Computed values

| formula | case | theory | remark | result |
|---|---|---|---|---|
| AlH3Cl* → AlH2Cl* + H* step on Al-terminated D0₂₃-ZrAl3(110) | - | optB88-vdW//rev-vdW-DF2 | this method puts whole depositions too far uphill | ΔE of reaction with adsorbates at infinite separation -0.31 eV |
| loss of one H atom from adsorbed CH3CCH to the Co/Si-terminated CoSi2(110) surface, leaving CH3CC* and H* | - | rev-vdW-DF2 | not checked against measurements | ΔE of reaction with adsorbates at infinite separation 0.93 eV |
| amorphous Si3N4 surface with 4.3 F/nm² and 4.3 NH/nm² | etch step (*N)2(*NH)SiF + CHF3(g) → (*N)2SiF2 + *NH(CHF2) (CHF3 breaking the Si-N back bond (to *NH)), central Si with r(Si–F) = 1.59 Å and r(Si–N) = 1.69, 1.80, 1.84 Å before reaction, scissile bond 1.69 Å, A_cell = 1.16 nm² | rev-vdW-DF2//r2SCAN+rVV10 | not checked against measurements; one patch of a glass that a learned potential made; one site of one small amorphous model; other bonds change too; the surface is metastable, as it has a lower form | relative energy of the product at the best site found (separated reactants as zero) 1.46 eV |
| bare Ir(111) | reaction OMe* → O* + CH3* (ligand's decomposition on a metal; following MeOH → OMe* + H), 1.02 nm² cell | r2SCAN+rVV10 | not checked against measurements | reaction energy ΔE -0.28 eV; ΔEr (product at best site found) -0.56 eV |